When Pd-site Pt in ScPdAg (No. 107) (1 of 9 replaced) is calculated with LDA (remark: doubtful: it includes the strain energy of another functional's geometry), the substitution energy E$_{sub}$ is -0.45 eV. When Ag-site Zn (site 2 of 2) in Mg$_4$Ag$_3$Ga (No. 123) (1 of 12 replaced) is calculated with PET-MAD-S 1.6 (machine-learned potential), the substitution energy E$_{sub}$ is 0.28 eV.